r²SCAN, averaged at 300 K predicts that Ca2NbN3 [P-1] has a direction-averaged hole mass of 0.87 m_0.